CuAg2AsO4 (P1), hydrogen interstitial
functional: the study of a defect in HSE06 (with r2SCAN's lattice and size correction)
HSE06 ΔE_form(H_i, q = +1) at the top of the valence band with the chemical potential taken from H2 gas: -0.02 eV

SnCdAg2Te4 (I-42m), hydrogen interstitial
functional: the study of a defect in HSE06 (with r2SCAN's lattice and size correction)
HSE06 ΔE_form(H_i, q = +1) at the top of the valence band with the chemical potential taken from H2 gas: 1.10 eV